| Compound | Case | Functional | e²qQ/h for ⁶⁹Ga [MHz] | Spin density integrated over the atom's Voronoi cell [electrons] |
|---|---|---|---|---|
| GaN | (Sc_{Ga}–V_{Ga}) defect complex, charge -2, spin 1/2, about C1 symmetry, nucleus: Ga with 4 N at 1.92 to 1.95 Å, 1.93 Å from the atom with the most spin | r2SCAN on HSE06 geometries | -13.5 | -0.005 |